DFT results

We ran r2SCAN on WNi4 (#87) and found that its 5d orbital population per W atom (occupied states) is 5.1, its normalized first moment of the occupied W 5d projected density of states about EF is -3.51 eV, its 3d orbital population per Ni atom (occupied states) is 8.8 and its normalized first moment of the occupied Ni 3d projected density of states about EF is -2.09 eV.